Calculated properties

[HSE06 on r2SCAN+rVV10 geometries] vacuum-separated Hf0.5Zr0.5O2 (110) slab containing 8 cation planes and constructed from the tetragonal structure (space group P42/nmc), orientation referred to a 3.6 Å × 3.6 Å × 5.2 Å cell, cation planes alternately Hf and Zr, 2 surface O per 26 Å² on each face replaced with 2 F apiece (remark: this method missed its lab check; it may have no barrier to the lower form; only metastable; the k-mesh can miss a band edge): bulk-based ionization potential (IP) of the surface with higher E_vac = 9.04 eV, bulk-referenced ionization potential on the side with the lower vacuum level = 8.96 eV
[one-shot HSE06 on r2SCAN+rVV10 orbitals and geometries] freestanding (001)-oriented ZrO2 thin film 8 cation layers thick, cut from the ferroelectric orthorhombic Pca2_1 phase, polar axis: c, supercell: 1×2, negative-to-positive face transfer: 1 O²⁻ per 53 Å² (remark: not checked against measurements; the k-mesh can miss a band edge): ionisation energy E_I on the P+ side = 8.11 eV, IP on the negative side of the polarization = 8.25 eV, electron affinity (EA) on the face with positive polarisation charge = 3.60 eV, χ (P⁻ surface) = 3.73 eV, calculated bandgap energy (counting any surface states) = 4.5 eV
[r2SCAN+rVV10] a free-standing (112) film of 8 cation layers cut from tetragonal (P42/nmc) HfO2, indexed on a 3.6 × 3.6 × 5.2 Å cell, with 1 HCl taken up on each face per 36 Å² cell (remark: not checked against measurements; it may have no barrier to the lower form; sensitive to the arrangement of H; only metastable; the k-mesh can miss a band edge): E_vac − E_VBM averaged over both surfaces = 8.35 eV, electron affinity averaged over both surfaces = 3.62 eV, calculated bandgap energy (counting any surface states) = 4.7 eV